According to DFT-r2SCAN, Be_Ga at an a-type edge threading dislocation in GaN in P6₃mc (Burgers vector 1/3⟨11-20⟩, line along [0001], glide plane (1-100), core structure: 5/7 ring, one defect per 10.4 Å of line) has a shortest interatomic distance to Be at the core in charge state +1 of 1.64 Å, a q_Löwdin(Be) at the dislocation core, defect charge q = +1 of 1.55 e, a distance from the dislocation core center to the most stable site, q = +1 of 1.4 Å and a ΔV/V (Voronoi) of its most favorable site in the clean core (q = +1) of 12.8 %. At the DFT-r2SCAN level, Be on Al's site at the As core of the 90° Shockley partial in AlAs in F-43m (Burgers vector 1/6⟨112⟩, line along ⟨110⟩, glide plane (111), core structure: glide set, with the double-period reconstruction, one defect per 16.1 Å of line) shows a nearest-neighbor distance of Be in bulk, q = -1 of 2.31 Å and a Löwdin charge of Be in the bulk, charge state -1 of 1.38 e.